Simulation summary

r2SCAN with spin–orbit coupling run on Rb2KInBr4 (P2/m) finished: spin-orbit-induced spin splitting in the valence band = 0.00 meV, valence-band linear Rashba/Dresselhaus spin-splitting coefficient = 0.00 eV Å, conduction-band spin splitting = 0.00 meV, coefficient α of the linear-in-k spin splitting in the conduction band = 0.00 eV Å